[r²SCAN] Ni2Co3Fe3 [Immm]: Im ε_inter at ħω = 3 eV = 19, Im ε_inter at ħω = 5 eV = 4.5
[r2SCAN+rVV10] La2TeS [R-3m]: Im ε_inter at ħω = 3 eV = 4.0, Im ε_inter at ħω = 5 eV = 7.2
[r²SCAN] IrRhRuW [Pmmm]: Im ε_inter at ħω = 3 eV = 33, Im ε_inter at ħω = 5 eV = 11
[r²SCAN] Au6PdMg2 [C2/m]: Im ε_inter at ħω = 3 eV = 8.3, Im ε_inter at ħω = 5 eV = 4.8
[r²SCAN] Al3ZnPt4 [I4/mmm]: Im ε_inter at ħω = 3 eV = 12, Im ε_inter at ħω = 5 eV = 6.0
[r²SCAN] La8InGa2 [C2/m]: Im ε_inter at ħω = 0.5 eV = 78, Im ε_inter at ħω = 0.75 eV = 61, Im ε_inter at ħω = 1 eV = 48, Im ε_inter at ħω = 1.25 eV = 39, Im ε_inter at ħω = 1.5 eV = 34, Im ε_inter at ħω = 2 eV = 25
[r²SCAN] Pd2NiB [Pmma]: Im ε_inter at ħω = 0.5 eV = 83, Im ε_inter at ħω = 0.75 eV = 66, Im ε_inter at ħω = 1 eV = 48, Im ε_inter at ħω = 1.25 eV = 38, Im ε_inter at ħω = 1.5 eV = 28, Im ε_inter at ħω = 2 eV = 20
[r²SCAN] SnYLa2 [P4/mmm]: Im ε_inter at ħω = 3 eV = 12, Im ε_inter at ħω = 5 eV = 7.6
[r²SCAN] Ga2PtSrGe [Imm2]: Im ε_inter at ħω = 3 eV = 14, Im ε_inter at ħω = 5 eV = 6.7
[r²SCAN] Cu9La2Ca [R-3m]: Im ε_inter at ħω = 0.5 eV = 136, Im ε_inter at ħω = 0.75 eV = 82, Im ε_inter at ħω = 1 eV = 50, Im ε_inter at ħω = 1.25 eV = 37, Im ε_inter at ħω = 1.5 eV = 28, Im ε_inter at ħω = 2 eV = 16
[r²SCAN] MoPd2Ge3 [Pmc21]: Im ε_inter at ħω = 3 eV = 19, Im ε_inter at ħω = 5 eV = 12
[r²SCAN] C15 Pt2Tm: Im ε_inter at ħω = 0.5 eV = 49, Im ε_inter at ħω = 0.75 eV = 58, Im ε_inter at ħω = 1 eV = 32, Im ε_inter at ħω = 1.25 eV = 21, Im ε_inter at ħω = 1.5 eV = 17, Im ε_inter at ħω = 2 eV = 19
[r²SCAN] Rh4Zr3Y [R-3m]: Im ε_inter at ħω = 3 eV = 12, Im ε_inter at ħω = 5 eV = 12
[r²SCAN] ZnNi3Y4 [Pmm2]: Im ε_inter at ħω = 3 eV = 10, Im ε_inter at ħω = 5 eV = 4.6
[r²SCAN] AlZr2C [R-3m]: Im ε_inter at ħω = 0.5 eV = 21, Im ε_inter at ħω = 0.75 eV = 26, Im ε_inter at ħω = 1 eV = 26, Im ε_inter at ħω = 1.25 eV = 21, Im ε_inter at ħω = 1.5 eV = 19, Im ε_inter at ħω = 2 eV = 19
[r²SCAN] Ga4Au3CuLa2 [P-4m2]: Im ε_inter at ħω = 0.5 eV = 63, Im ε_inter at ħω = 0.75 eV = 37, Im ε_inter at ħω = 1 eV = 29, Im ε_inter at ħω = 1.25 eV = 23, Im ε_inter at ħω = 1.5 eV = 20, Im ε_inter at ħω = 2 eV = 17
[r2SCAN+rVV10] HTeSe2 [C2/m]: Im ε_inter at ħω = 3 eV = 8.7, Im ε_inter at ħω = 5 eV = 2.4
[r²SCAN] Pb3Au2Ca3 [P-62m]: Im ε_inter at ħω = 0.5 eV = 41, Im ε_inter at ħω = 0.75 eV = 28, Im ε_inter at ħω = 1 eV = 44, Im ε_inter at ħω = 1.25 eV = 38, Im ε_inter at ħω = 1.5 eV = 30, Im ε_inter at ħω = 2 eV = 15
[r²SCAN] Au2PtCa2 [C2/m]: Im ε_inter at ħω = 3 eV = 9.6, Im ε_inter at ħω = 5 eV = 5.4
[r2SCAN+rVV10] BiCuSr [P63/mmc]: Im ε_inter at ħω = 3 eV = 9.1, Im ε_inter at ħω = 5 eV = 6.1
[r²SCAN] MgZr2Au2 [P4/mbm]: Im ε_inter at ħω = 0.5 eV = 43, Im ε_inter at ħω = 0.75 eV = 48, Im ε_inter at ħω = 1 eV = 44, Im ε_inter at ħω = 1.25 eV = 32, Im ε_inter at ħω = 1.5 eV = 27, Im ε_inter at ħω = 2 eV = 19
[r²SCAN] CuLaSrSi3 [Fmmm]: Im ε_inter at ħω = 0.5 eV = 20, Im ε_inter at ħω = 0.75 eV = 17, Im ε_inter at ħω = 1 eV = 13, Im ε_inter at ħω = 1.25 eV = 14, Im ε_inter at ħω = 1.5 eV = 15, Im ε_inter at ħω = 2 eV = 16
[r²SCAN] In12YLa3 [P4/mmm]: Im ε_inter at ħω = 3 eV = 7.5, Im ε_inter at ħω = 5 eV = 8.0
[r²SCAN] AlPtTb [Pnma]: Im ε_inter at ħω = 0.5 eV = 45, Im ε_inter at ħω = 0.75 eV = 45, Im ε_inter at ħω = 1 eV = 43, Im ε_inter at ħω = 1.25 eV = 35, Im ε_inter at ħω = 1.5 eV = 25, Im ε_inter at ħω = 2 eV = 14